{"compound": "ScNi6Ge4", "space_group": "R-3m", "method": "r²SCAN", "V/N [Å³ per atom]": 12.7}